Compound; Case; Functional; Result
transition state in the aqueous cleavage of the Si-Cl bond of Si(SiH3)3-Cl (a cluster model of silicon after a halogen's etch) by water (helped by NH4⁺); "3 further explicit waters, etchant at 1 mol/L, direct path with no adduct; at this point: Si-O forms, Si-Cl breaks and H transfer"; B3LYP-D4/C-PCM; "Si–Cl distance to the leaving group 2.622 Å; magnitude of the imaginary wavenumber 524 cm-1; internuclear distance of the nascent Si–O bond 1.873 Å; angle θ between the incipient bond and the bond to the leaving group (LG) 178 °"
transition state of the gas-phase ligand exchange MoCl4 + SiH3N(CH3)2 → Mo(N(CH3)2)Cl3 + SiH3Cl; S = 1 pathway; ωB97X-D3(BJ); "distance between the Si and Cl atoms of the bond being made 2.26 Å; Mayer bond order of the developing silicon–chlorine bond 0.70"